Computed values

ordered Sn0.125Si0.875 in P21/m, neutral V_Si (site 6 of 7), 32-atom simulation cell by DFT (LDA) => density of states within about 0.4 eV of the Fermi level 0.161 states/eV per atom
Sc6RuTeSe in P-6 by hybrid DFT (HSE06) => density of states within about 0.4 eV of the Fermi level 0.656 states/eV per atom
CoCdLi2N2 in Cm by r2SCAN+rVV10 (remark: doubtful: a missing or small moment may come from starting with too little spin, or none) => density of states within about 0.4 eV of the Fermi level 0.440 states/eV per atom
Nb7TaAsP7 in P2, neutral Ta_Nb (site 1 of 5), 32-atom simulation cell by r2SCAN+SOC => density of states within about 0.4 eV of the Fermi level 0.218 states/eV per atom
Si4C3Ge in Pmn21, P_C (site 1 of 3), substituted fraction x = 1/12 by hybrid DFT (HSE06) => density of states within about 0.4 eV of the Fermi level 0.111 states/eV per atom
Sn3Ge7Si2 in Cm by MS0 (remark: doubtful: the average over energy may be far from the value at the Fermi level itself, and can even change the other way) => density of states within about 0.4 eV of the Fermi level 0.027 states/eV per atom
PdTi5Sb2 in C2/c by mBEEF => density of states within about 0.4 eV of the Fermi level 1.133 states/eV per atom
Si5C in P-4m2 by HISS => density of states within about 0.4 eV of the Fermi level 0.007 states/eV per atom
AlCu2Ta in P4mm by r2SCAN+SOC => density of states within about 0.4 eV of the Fermi level 0.365 states/eV per atom
RhTi2 in I4/mmm, Sb_Ti, Sb doping level: 25% by DFT (r2SCAN) => density of states within about 0.4 eV of the Fermi level 0.672 states/eV per atom
W6NbTa5 in Immm by DFT (LDA) => density of states within about 0.4 eV of the Fermi level 0.735 states/eV per atom
fluorite-type In2Au by HSE12 => density of states within about 0.4 eV of the Fermi level 0.262 states/eV per atom